Ga2SbP (space group I-42d) was studied in r²SCAN with spin-orbit coupling, where its r2SCAN overall share of valence-band-edge spins along a single axis equals 50 %, its r2SCAN spin splitting at the conduction band minimum equals 7 meV, its r²SCAN linear spin-splitting constant α_CBM equals 0.37 eV Å, its relative weight of the Rashba component in the r2SCAN conduction-band-edge spin texture equals 51 %, its r²SCAN single-axis weight of the spin polarisation at the bottom of the conduction band equals 100 % and its overall weight of one spin axis in the CB-edge spin texture with the r2SCAN meta-GGA equals 50 %.
Within r²SCAN with spin-orbit coupling, chalcopyrite AlLiTe2 is found to have a r2SCAN overall share of valence-band-edge spins along a single axis of 50 %, a r2SCAN spin splitting at the conduction band minimum of 0.000 meV, a r²SCAN linear spin-splitting constant α_CBM of 0.00 eV Å, a relative weight of the Rashba component in the r2SCAN conduction-band-edge spin texture of 0.00 % and a valley splitting at the valence band maximum (r2SCAN) of 0.000 meV.
Within r²SCAN with spin-orbit coupling, AlCd2AgTe4 (space group I-42m) is found to have a r2SCAN overall share of valence-band-edge spins along a single axis of 50 %, a r2SCAN spin splitting at the conduction band minimum of 0.000 meV, a r²SCAN linear spin-splitting constant α_CBM of 0.02 eV Å, a relative weight of the Rashba component in the r2SCAN conduction-band-edge spin texture of 0.00 % and a valley splitting at the valence band maximum (r2SCAN) of 0.000 meV.